| Formula | Space group | Case | Method | Remark | Isotropic ¹⁷⁷Hf hyperfine coupling a [MHz] | Axial ¹⁷⁷Hf hyperfine coupling b (A∥ = a + 2b) [MHz] |
|---|---|---|---|---|---|---|
| monoclinic HfO₂ | P2₁/c, no. 14 | missing oxygen atom adjacent to a substitutional carbon impurity at the oxygen site, charge -1, spin 1/2, on the O site with 4 Hf at a mean 2.20 Å and the O site with 3 Hf at a mean 2.08 Å, about C1 symmetry, nucleus: Hf with 6 O at 2.03 to 2.24 Å, with the most spin | DD-PBE0 on HSE06 geometries | hardly checked against measurements for such a metal; the orbital term is left out, and may be large; the isotropic part lacks core polarization | 222 | 14.6 |